Computed values

FeMnSi₂ (Fm3̄m, cubic) was studied in DFT-r2SCAN, where its G-modulus equals 135 GPa and its elastic modulus (E) equals 345 GPa.
Ga₄Ag₃O₈ (R3̄m, rhombohedral) was studied in DFT-r2SCAN, where its G-modulus equals 38 GPa and its elastic modulus (E) equals 104 GPa.
Within DFT-r2SCAN, Ga₅IrTi (P4/mmm, tetragonal) is found to have a G-modulus of 40 GPa and an elastic modulus (E) of 109 GPa.
Within r2SCAN+rVV10, Heusler SnHfRu₂ is found to have a G-modulus of 127 GPa and an elastic modulus (E) of 320 GPa.
Within DFT-r2SCAN, Nb₃C₂As (P6₃/mmc, hexagonal) is found to have a G-modulus of 114 GPa and an elastic modulus (E) of 292 GPa.
Within r2SCAN+U, TiIn₃Mn₃SbO₁₂ (R3, rhombohedral) is found to have a G-modulus of 62 GPa and an elastic modulus (E) of 164 GPa.
Within DFT-r2SCAN, Hf3NiPdPtAlSnSb (Cm) is found to have a G-modulus of 72 GPa and an elastic modulus (E) of 184 GPa.
GaTc₃Y₂ (P6₃/mmc, hexagonal) was studied in DFT-r2SCAN, where its G-modulus equals 47 GPa and its elastic modulus (E) equals 127 GPa.